BaSr₂Ti₃O₉ (P3̄m1, No. 164), (0001) in-plane biaxial strain of +2.25% / PBEsol / lowest Γ-point phonon frequency excluding acoustic modes (imaginary reported as negative): -181.9 cm⁻¹ / mean high-frequency relative permittivity: 6.586 / n_avg (long-wavelength limit, mean over directions): 2.566
CdCuO2 (P4/mmm) / PBE / lowest Γ-point phonon frequency excluding acoustic modes (imaginary reported as negative): -180.1 cm⁻¹
Li₂GeO₃ (Cmc2₁, No. 36), ε_biax = +1% in the (010) plane, all other strains zero / PBE / lowest Γ-point phonon frequency excluding acoustic modes (imaginary reported as negative): 149.7 cm⁻¹
ZrHfO₄ (P4̄m2, No. 115) / PBE / lowest Γ-point phonon frequency excluding acoustic modes (imaginary reported as negative): 54.33 cm⁻¹
SnWO₅ (Pmn2₁, No. 31) / MACE-MPA-0 (machine-learned potential) / lowest Γ-point phonon frequency excluding acoustic modes (imaginary reported as negative): 31.05 cm⁻¹
Sc2InAlO6 (R3), at 6 GPa / r2SCAN / lowest Γ-point phonon frequency excluding acoustic modes (imaginary reported as negative): 178.9 cm⁻¹ / mean high-frequency relative permittivity: 4.071 / n_avg (long-wavelength limit, mean over directions): 2.018 / birefringence (n_e − n_o): -0.059
TlAsS₂ (R3̄m, No. 166) / PET-OMat-S (machine-learned potential) / lowest Γ-point phonon frequency excluding acoustic modes (imaginary reported as negative): -68.48 cm⁻¹
Ni₂IrCuAl₂ (P4̄m2, No. 115) / MACE-MPA-0 (machine-learned potential) / lowest Γ-point phonon frequency excluding acoustic modes (imaginary reported as negative): -52.34 cm⁻¹
MoNiSi (F4̄3m, No. 216) / PBEsol / lowest Γ-point phonon frequency excluding acoustic modes (imaginary reported as negative): 245.4 cm⁻¹
GaAlPSb (P3m1, No. 156) / PBEsol / lowest Γ-point phonon frequency excluding acoustic modes (imaginary reported as negative): 50.41 cm⁻¹
PbHgSe2, sheet, +1.5% biaxial strain in its plane / PBEsol+D3 / lowest Γ-point phonon frequency excluding acoustic modes (imaginary reported as negative): 11.95 cm⁻¹
tetragonal rutile SnO₂, (001) in-plane biaxial strain of +1.5% / rigid-ion Morse (force field) / lowest Γ-point phonon frequency excluding acoustic modes (imaginary reported as negative): 168.5 cm⁻¹
Nb₂AsP₃ (Cm, No. 8) / PBE / lowest Γ-point phonon frequency excluding acoustic modes (imaginary reported as negative): 151.4 cm⁻¹
LiMg₇ (P6̄m2, No. 187) / MEAM (force field) / lowest Γ-point phonon frequency excluding acoustic modes (imaginary reported as negative): 106.7 cm⁻¹
RhPt (R3̄m, No. 166) / PBE / lowest Γ-point phonon frequency excluding acoustic modes (imaginary reported as negative): 117.9 cm⁻¹
GeSiO₄ (Cmmm, No. 65), +1% axial strain in the [100] direction / PBEsol / lowest Γ-point phonon frequency excluding acoustic modes (imaginary reported as negative): 184.6 cm⁻¹ / mean high-frequency relative permittivity: 3.895